Simulation summary

Calculations on an In atom (bonded to 5 O at 2.03 to 2.30 Å) in amorphous InGaZnO4 of low density (4.75 g/cm³) (defect-free, quenched sample 1) with HSE06 on r²SCAN geometries (remark: such values missed their lab check, which had only other elements; a learned potential made the glass) yield a ¹¹⁵In C_Q of -334 MHz.